| crystal | symmetry | method | V/N [Å³/atom] |
|---|---|---|---|
| W10CuAg intermetallic | Immm | DFT-HSE06 | 15.8 |